Computed values

cubic diamond (C), complex of magnesium on a lattice site and tin on a lattice site, charge +2, spin 1, about C3v symmetry, nucleus: C with 3 C at 1.50 to 1.51 Å and 1 Sn at 2.01 Å, with the most spin, mean of 3 alike by HSE (remark: probably depends on the cell's size) → smallest-magnitude principal value of the ¹³C hyperfine tensor 4.96 MHz, principal ¹³C hyperfine coupling constant of intermediate magnitude 5.68 MHz, ¹³C hyperfine principal value Azz (largest in magnitude) 46.4 MHz, core spin-polarisation contribution to the ¹³C Fermi contact term -16.6 MHz